* AuSnBi₂(100) surface in Pmmn, orthorhombic, thickness t = 3.9 Å: r²SCAN calculated band gap 0.00 eV